{"compound": "rhombohedral LaAlO3", "system": "point defect Ni_Al, spin-polarized, total moment 0 μB at charge state +1 and 1 μB at charge state 0", "method": "HISS", "remark": "such values missed their lab check", "emission bandwidth at 0 K for electron capture by a center of charge +1 [eV]": 0.59}
{"compound": "monoclinic HfO2", "system": "H_i–W_Hf complex, spin-polarized, total moment 0 μB at charge state +3 and 1 μB at charge state +2", "method": "DFT-r2SCAN", "remark": "the pair isn't bound at some charges; such values missed their lab check", "emission bandwidth at 0 K for electron capture by a center of charge +3 [eV]": 0.53}
{"compound": "wurtzite GaN", "space_group": "P63mc", "system": "Ca on Ga's site next to P on N's site, net spin 1 μB at charge +2 and 0 μB at charge +1, in a metastable form at charge +1", "method": "DD-r2SCAN", "remark": "it has rearranged away from the named sites; one charge is never the lowest (negative U); such values missed their lab check", "emission bandwidth at 0 K for electron capture by a center of charge +2 [eV]": 0.41}
{"compound": "cubic Y2O3", "system": "point defect Hf_Y, at the Y site with 6 O neighbors (average distance 2.28 Å), spin moment 1 μB in the 0 charge state and 0 μB in the -1 charge state, with the -1 charge state in a metastable structure", "method": "DFT-r2SCAN", "remark": "a lower electronic state was found; one charge would lose its carrier to a band; the host also self-traps holes; such values missed their lab check", "full width at half maximum of the emission band at 0 K for hole capture at charge -1 [eV]": 0.47}
{"compound": "HfZrO4", "space_group": "No. 7", "system": "point defect N_O, O site, 2 Hf + 2 Zr neighbours at a mean 2.19 Å, net moment 1 μB at charge +6 and 0 μB at charge +5", "method": "DD-r2SCAN", "remark": "it has rearranged away from the named sites; one charge is never the lowest (negative U); an unsure charge correction; a lower structure may be missing; such values missed their lab check", "emission bandwidth at 0 K for electron capture by a center of charge +6 [eV]": 0.53}
{"compound": "4H-SiC", "space_group": "P63mc", "system": "Y on Si's site, on the quasi-cubic site of Si, net spin 1 μB at charge 0 and 0 μB at charge -1", "method": "DFT-HSE06", "remark": "such values missed their lab check", "emission bandwidth at 0 K for electron capture by a center of charge 0 [eV]": 0.37}
{"compound": "diamond cubic Si", "space_group": "No. 227", "system": "Sn_Si–Se_Si complex, spin-polarized, total moment 1 μB at charge state +1 and 0 μB at charge state 0", "method": "HISS", "remark": "such values missed their lab check", "emission bandwidth at 0 K for electron capture by a center of charge +1 [eV]": 0.06, "full width at half maximum of the emission band at 0 K for hole capture at charge 0 [eV]": 0.06}
{"compound": "anatase TiO2", "space_group": "I41/amd", "system": "Mn on Ti's site, net spin 2 μB at charge +1 and 3 μB at charge 0", "method": "HISS", "remark": "the same atoms are lower as another defect; the spin is unsure; may be a broken-symmetry spin state; such values missed their lab check", "emission bandwidth at 0 K for electron capture by a center of charge +1 [eV]": 0.62}
{"compound": "w-AlN", "system": "point defect Ti_Al, spin-polarized, total moment 0 μB at charge state +1 and 1 μB at charge state 0", "method": "DD-r2SCAN", "remark": "such values missed their lab check", "emission bandwidth at 0 K for electron capture by a center of charge +1 [eV]": 0.65, "full width at half maximum of the emission band at 0 K for hole capture at charge 0 [eV]": 0.63}
{"compound": "A-type La2O3", "system": "point defect C_La, spin-polarized, total moment 1 μB at charge state -4 and 0 μB at charge state -5", "method": "DFT-HSE06", "remark": "the same atoms are lower as another defect; an unsure charge correction; the host also self-traps holes; such values missed their lab check", "full width at half maximum of the emission band at 0 K for hole capture at charge -5 [eV]": 0.42}
{"compound": "monoclinic ZrO2", "space_group": "No. 14", "system": "point defect Sb_Zr, spin-polarized, total moment 0 μB at charge state +1 and 1 μB at charge state 0", "method": "DFT-HSE06", "remark": "one charge is never the lowest (negative U); the host also self-traps holes; such values missed their lab check", "full width at half maximum of the emission band at 0 K for hole capture at charge 0 [eV]": 0.57}
{"compound": "α-Al2O3", "space_group": "R-3c", "system": "Re on Al's site, net spin 0 μB at charge +4 and 1 μB at charge +3", "method": "DFT-r2SCAN", "remark": "an unsure charge correction; such values missed their lab check", "emission bandwidth at 0 K for electron capture by a center of charge +4 [eV]": 0.66}